formula & case & theory & remark & Φ_coated − Φ_uncoated [eV] \\
\hline
pristine Ir(111) & ordered monolayer of the phosphonic acid C6H2F5O3P (R-PO(OH)2 → RPO3H* + ½ H2, R = pentafluorophenyl), 3.93 × 10¹⁴ molecules/cm², 2 per cell & BEEF-vdW on rev-vdW-DF2 geometries & this kind of calculation missed its lab check; such changes were mostly too negative & -0.61 \\